Computed values

Compound & Functional & Remark & Result \\
\hline
orthorhombic BaSiO$_3$(001)/tetragonal SnO$_2$(101) & r²SCAN+rVV10 with HSE06 band edges & - & VBO (BaSiO$_3$ − SnO$_2$) -0.656 eV; CBO (BaSiO$_3$ − SnO$_2$) 2.95 eV \\
P-3m1 Ge2Sb2Te5(0001) on Fm-3m ZrO2(111) & r²SCAN+rVV10 with HSE06 band edges & - & VBO (Ge$_2$Sb$_2$Te$_5$ − ZrO$_2$) 3.23 eV; CBO (Ge$_2$Sb$_2$Te$_5$ − ZrO$_2$) -1.43 eV \\
cubic GaP(110)/monoclinic TaON(100) & r²SCAN+rVV10 with HSE06 band edges & - & VBO (GaP − TaON) 1.64 eV; CBO (GaP − TaON) 0.774 eV \\
cuprite Cu$_2$O(111)/4H SiC(10$\bar{1}$0), fit 3 & r²SCAN+rVV10 with HSE06 band edges & - & VBO (Cu$_2$O − SiC) 0.0646 eV; CBO (Cu$_2$O − SiC) -1.12 eV \\
P-3m1 Ho2O2Se(0001) on Fm-3m KH(100) & r²SCAN+rVV10 with HSE06 band edges & 4f levels left out & VBO (Ho$_2$O$_2$Se − KH) 1.08 eV; CBO (Ho$_2$O$_2$Se − KH) -0.460 eV \\
trigonal SrMg$_2$N$_2$(0001)/hexagonal ZnO(10$\bar{1}$0) & r²SCAN+rVV10 with HSE06 band edges & - & VBO (SrMg$_2$N$_2$ − ZnO) 1.48 eV; CBO (SrMg$_2$N$_2$ − ZnO) 1.91 eV \\
tetragonal CuBSe$_2$(110)/rhombohedral Bi$_2$Se$_3$(0001) & r²SCAN+rVV10 with HSE06 band edges & - & VBO (CuBSe$_2$ − Bi$_2$Se$_3$) 0.310 eV; CBO (CuBSe$_2$ − Bi$_2$Se$_3$) 2.43 eV \\
cubic SiGe(110)/cubic Ar(111), fit 2 & r²SCAN+rVV10 with HSE06 band edges & - & VBO (SiGe − Ar) 6.26 eV; CBO (SiGe − Ar) -3.14 eV \\
Pnnm FeP2(010) on P-3m1 HfS2(0001) & r²SCAN+rVV10 with HSE06 band edges & - & VBO (FeP$_2$ − HfS$_2$) 0.179 eV; CBO (FeP$_2$ − HfS$_2$) -0.0524 eV \\
Pmc21 AlGaN2(100) [wurtzite (11-20)] on F-43m ZnS(110) & r²SCAN+rVV10 with HSE06 band edges & - & VBO (AlGaN$_2$ − ZnS) -0.0320 eV; CBO (AlGaN$_2$ − ZnS) 0.953 eV \\
cubic Si(110)/orthorhombic MgSiN$_2$(010) & r²SCAN+rVV10 with HSE06 band edges & - & VBO (Si − MgSiN$_2$) 2.74 eV; CBO (Si − MgSiN$_2$) -1.73 eV \\
P-3m1 Tm2O2S(0001) on Pmn21 Cu2CdGeS4(010) & r²SCAN+rVV10 with HSE06 band edges & 4f levels left out & VBO (Tm$_2$O$_2$S − Cu$_2$CdGeS$_4$) -0.720 eV; CBO (Tm$_2$O$_2$S − Cu$_2$CdGeS$_4$) 1.71 eV \\
cubic GaAs(110)/rhombohedral KLuS$_2$(10$\bar{1}$4) & r²SCAN+rVV10 with HSE06 band edges & - & VBO (GaAs − KLuS$_2$) 1.44 eV; CBO (GaAs − KLuS$_2$) -0.535 eV \\
Pnma SrH2(001) on P63/mmc WSe2(0001) & r²SCAN+rVV10 with HSE06 band edges & - & VBO (SrH$_2$ − WSe$_2$) 0.0312 eV; CBO (SrH$_2$ − WSe$_2$) 2.83 eV \\
trigonal Se(10$\bar{1}$0)/tetragonal Ba$_2$ZrO$_4$(001) & r²SCAN+rVV10 with HSE06 band edges & - & VBO (Se − Ba$_2$ZrO$_4$) 1.32 eV; CBO (Se − Ba$_2$ZrO$_4$) -1.72 eV \\
Pmc21 AlGaN2(100) [wurtzite (11-20)] on P42/nmc HfO2(100) & r²SCAN+rVV10 with HSE06 band edges & - & VBO (AlGaN$_2$ − HfO$_2$) 1.62 eV; CBO (AlGaN$_2$ − HfO$_2$) -0.295 eV \\
monoclinic In$_2$Ge$_2$O$_7$(010)/trigonal Mg$_4$Ta$_2$O$_9$(0001) & r²SCAN+rVV10 with HSE06 band edges & - & VBO (In$_2$Ge$_2$O$_7$ − Mg$_4$Ta$_2$O$_9$) -0.150 eV; CBO (In$_2$Ge$_2$O$_7$ − Mg$_4$Ta$_2$O$_9$) -2.16 eV \\
cubic NaCl(100)/cubic GaAs(100) & r²SCAN+rVV10 with HSE06 band edges & - & VBO (NaCl − GaAs) -3.51 eV; CBO (NaCl − GaAs) 1.87 eV \\
rhombohedral CaPtF$_6$(01$\bar{1}$2)/palmierite-type Sr$_3$V$_2$O$_8$(0001) & r²SCAN+rVV10 with HSE06 band edges & - & VBO (CaPtF$_6$ − Sr$_3$V$_2$O$_8$) -1.48 eV; CBO (CaPtF$_6$ − Sr$_3$V$_2$O$_8$) -2.07 eV \\
cubic RbBr(110)/orthorhombic Sb$_2$Se$_3$(100) & r²SCAN+rVV10 with HSE06 band edges & - & VBO (RbBr − Sb$_2$Se$_3$) -1.43 eV; CBO (RbBr − Sb$_2$Se$_3$) 2.59 eV \\
rhombohedral GeSb$_2$Te$_4$(0001)/rhombohedral RbSmS$_2$(10$\bar{1}$1), fit 2 & r²SCAN+rVV10 with HSE06 band edges & 4f levels left out & VBO (GeSb$_2$Te$_4$ − RbSmS$_2$) 1.18 eV; CBO (GeSb$_2$Te$_4$ − RbSmS$_2$) -1.68 eV \\
TiSi2-type RuAl$_2$(001)/rhombohedral TlBiS$_2$(0001) & r²SCAN+rVV10 with HSE06 band edges & - & VBO (RuAl$_2$ − TlBiS$_2$) 0.963 eV; CBO (RuAl$_2$ − TlBiS$_2$) 1.16 eV \\
trigonal AgScSe$_2$(10$\bar{1}$0)/tetragonal Cu$_2$ZnGeSe$_4$(101) & r²SCAN+rVV10 with HSE06 band edges & - & VBO (AgScSe$_2$ − Cu$_2$ZnGeSe$_4$) -0.230 eV; CBO (AgScSe$_2$ − Cu$_2$ZnGeSe$_4$) 0.325 eV \\
I4/m Ga2Te5(100) on Fd-3m Ge(111) & r²SCAN+rVV10 with HSE06 band edges & - & VBO (Ga$_2$Te$_5$ − Ge) -0.873 eV; CBO (Ga$_2$Te$_5$ − Ge) -0.0486 eV \\